Simulation summary

- CoFe2O4 [Imma]: PBEsol (remark: in the model cell's axes, which needn't be the real crystal's) c11 277 GPa, c12 137 GPa, c13 147 GPa, c33 242 GPa, c44 58.1 GPa, c66 51.2 GPa
- MgFe2O4 (magnesium ferrite) [#74]: r2SCANh (remark: in the model cell's axes, which needn't be the real crystal's) c11 318 GPa, c12 109 GPa, c13 141 GPa, c33 279 GPa, c44 103 GPa, c66 65.3 GPa